Li2Ag2SO in #71 was studied in LDA (remark: doubtful: it includes the strain energy of another functional's geometry), where its mixing energy relative to LiAgO and LiAgS in the I4/mmm structure equals 13.37 meV per atom.